We ran PBE on CeMgF6 [#225] and found that its computed bandgap energy is 2.8 eV.

When BaCoMnOS2 [#11] is calculated with r2SCAN, the cell volume per atom is 21 Å³/atom.

When 2H-lanthanum(II) bromide is calculated with r²SCAN+rVV10, the ρ_calc is 4.89 g/cc and the energy above the convex hull of competing phases is 18 meV/atom.

When S3O4Cl4 [P1] is calculated with HSE06, the computed smallest direct band-gap energy E_g,dir is 3.71 eV.

We ran r²SCAN+U on ZnMnCrO4 [#15] and found that its cell volume per atom is 11 Å³/atom.

We ran PBE on cadmium hafnate [#30] and found that its cell volume per atom is 13 Å³/atom.

Experimentally, KBrO3 (R3m) has a formation enthalpy of -360.2 kJ/mol (298 K). When potassium bromate [#160] is calculated with r²SCAN+rVV10, the E_form is -0.7 eV atom⁻¹.

We ran PBE on sodium hexafluoroindate [#14] and found that its ρ_calc is 3.47 g/cc, its energy above the convex hull of competing phases is -43 meV/atom and its cohesive energy (E_coh) is 3.93 eV atom⁻¹.